According to PBEsol, Cl diffusion along the coincidence interface of Mo(001) with TiN(001) (8:9 lattice match, 45° rotation, strains of -0.7% and -0.7% in TiN) (remark: the same calculation in r2SCAN missed its lab check; an idealized interface) has a diffusion activation energy along [010], including any defect formation of 2.50 eV, a diffusion activation energy along [-100], including any defect formation of 2.50 eV, an activation energy difference relative to bulk diffusion, along the easiest direction of -0.66 eV and a ΔQ + E_seg for the direction of lowest activation energy, with ΔQ = Qgb − Q_bulk of -3.45 eV.
According to r2SCAN, Al grain-boundary diffusion in the (10-12)[1-210] symmetric tilt GB of HCP Ru (remark: this method missed its lab check) has a diffusion activation energy along [1-210], including any defect formation of 3.60 eV and a diffusion activation energy along [10-1-1], including any defect formation of 4.00 eV.
At the RPBE level, Cu diffusion along the Rh(111)/Al-terminated α-Al2O3(0001) coincidence interface (3:1 lattice match, 30° rotation, strains of -2.2% and -2.2% in Al2O3) (remark: the same calculation in r2SCAN missed its lab check; an idealized interface; the cell's two interfaces act on each other across the thin layer) shows a diffusion activation energy along [-101], including any defect formation of 2.18 eV, a diffusion activation energy along [1-21], including any defect formation of 2.18 eV, an activation energy difference relative to bulk diffusion, along the easiest direction of -1.03 eV and a ΔQ + E_seg for the direction of lowest activation energy, with ΔQ = Qgb − Q_bulk of -1.31 eV.
At the r2SCAN level, H diffusion along the Σ5 (210)[001] symmetric tilt grain boundary in bcc W (remark: this method missed its lab check) shows a diffusion activation energy along [001], including any defect formation of 0.21 eV, a diffusion activation energy along [1-20], including any defect formation of 0.78 eV, an activation energy difference relative to bulk diffusion, along the easiest direction of 0.00 eV and a ΔQ + E_seg for the direction of lowest activation energy, with ΔQ = Qgb − Q_bulk of -1.03 eV.
According to RPBE, In diffusion in bulk Ir (remark: the same calculation in r2SCAN missed its lab check) has a Q = E_f + Em (E_f = 0 if no defect must form) of 3.67 eV.
At the RPBE level, Pt migration along the Σ5 (310)[001] symmetric tilt grain boundary in fcc Rh (remark: the same calculation in r2SCAN missed its lab check) shows a diffusion activation energy along [1-30], including any defect formation of 1.51 eV.
At the r2SCAN level, F diffusion along the Σ5 (210)[001] symmetric tilt grain boundary in bcc Mo (remark: this method missed its lab check) shows a diffusion activation energy along [001], including any defect formation of 0.56 eV, a diffusion activation energy along [1-20], including any defect formation of 1.79 eV, an activation energy difference relative to bulk diffusion, along the easiest direction of -0.01 eV and a ΔQ + E_seg for the direction of lowest activation energy, with ΔQ = Qgb − Q_bulk of -2.69 eV.
At the r2SCAN level, N diffusion along the coincidence interface of Cu(111) with β-Si3N4(0001) (matched at 9:1 surface cells, rotated by 0°, Si3N4 strained by -0.3% and -0.3%) (remark: this method missed its lab check; an idealized interface) shows a diffusion activation energy along [-101], including any defect formation of 2.37 eV, a diffusion activation energy along [1-21], including any defect formation of 2.37 eV, an activation energy difference relative to bulk diffusion, along the easiest direction of 1.29 eV and a ΔQ + E_seg for the direction of lowest activation energy, with ΔQ = Qgb − Q_bulk of -0.65 eV.
According to PBEsol, C diffusion along the Σ9 (111)/(-1-15)[1-10] asymmetric tilt grain boundary in fcc Cu (remark: the same calculation in r2SCAN missed its lab check; metastable, as the host can rebuild around the defect) has a diffusion activation energy along [1-10], including any defect formation of 0.44 eV, a diffusion activation energy along [11-2], including any defect formation of 1.77 eV, an activation energy difference relative to bulk diffusion, along the easiest direction of -0.76 eV and a ΔQ + E_seg for the direction of lowest activation energy, with ΔQ = Qgb − Q_bulk of -1.46 eV.
According to RPBE, P diffusion along the coincidence interface of Cu(111) with N-terminated TiN(111) (matched at 4:3 surface cells, rotated by 30°, TiN strained by -2.4% and -2.4%) (remark: the same calculation in r2SCAN missed its lab check; an idealized interface) has a diffusion activation energy along [-101], including any defect formation of 0.98 eV, a diffusion activation energy along [1-21], including any defect formation of 0.98 eV, an activation energy difference relative to bulk diffusion, along the easiest direction of -0.32 eV and a ΔQ + E_seg for the direction of lowest activation energy, with ΔQ = Qgb − Q_bulk of -0.55 eV.
According to RPBE, Zn diffusion along the coincidence interface of Ru(0001) with O-terminated α-quartz SiO2(0001) (13:4 lattice match, 13.9° rotation, strains of -0.9% and -0.9% in SiO2) (remark: the same calculation in r2SCAN missed its lab check; an idealized interface; metastable, as the host can rebuild around the defect) has a diffusion activation energy along [2-1-10], including any defect formation of 1.26 eV, a diffusion activation energy along [01-10], including any defect formation of 1.26 eV, an activation energy difference relative to bulk diffusion, along the easiest direction of -3.14 eV and a ΔQ + E_seg for the direction of lowest activation energy, with ΔQ = Qgb − Q_bulk of -4.27 eV.
At the r2SCAN level, Si diffusion along the Σ13 (510)[001] symmetric tilt grain boundary in fcc Al (remark: this method missed its lab check; may depend on the cell's width) shows a diffusion activation energy along [001], including any defect formation of 0.41 eV, an activation energy difference relative to bulk diffusion, along the easiest direction of -0.94 eV and a ΔQ + E_seg for the direction of lowest activation energy, with ΔQ = Qgb − Q_bulk of -1.36 eV.